{"formula": "BaLa2Hf6N9", "sg": "No. 12", "case": "face: (1 0 0)", "xc": "r2SCAN", "surface energy of the most stable (100) termination [J/m2]": 1.02, "(100) work function for the energetically most favorable termination [eV]": 1.76}